First-principles data

Within HSE06, TaWCoRu5 [Immm, No. 71] is found to have a K0 of 325 GPa.

Within PBEsol, SrCdSbH [P3m1, No. 156] is found to have a K0 of 42 GPa.

Within r2SCAN, cubic BaF2 [Fm-3m, No. 225] (initial structure: fluorite) is found to have a K0 of 62 GPa. As measured, BaF2 (Fm-3m) has a bulk modulus of 58.4 GPa (single crystal, 298 K, from single-crystal elastic constants).

Within PBEsol, LuScS2F2 [Imma, No. 74] is found to have a K0 of 123 GPa.